beta-Mn-type W3Al2C was studied in DFT-r2SCAN, where its E_f equals 0.0 eV atom⁻¹. Al4GeO8 [C2/m] was studied in DFT-r2SCAN, where its E_f equals -3.0 eV atom⁻¹. Within DFT-r2SCAN, LaNi2Rh3 [P6/mmm] is found to have an E_f of -0.4 eV atom⁻¹. Within r2SCAN+rVV10, Ta7W [R-3m] is found to have an E_f of 0.0 eV atom⁻¹. Within DFT-r2SCAN, CrGa2 [P4/mmm] is found to have an E_f of -0.1 eV atom⁻¹. Ti4Ga2CN [P-3m1] was studied in DFT-r2SCAN, where its E_f equals -1.1 eV atom⁻¹. Within DFT-HSE06, YAlGeO5 [Pbam] is found to have an E_f of -2.9 eV atom⁻¹. NbVInC [P6_3mc] was studied in DFT-PBEsol, where its E_f equals -0.5 eV atom⁻¹.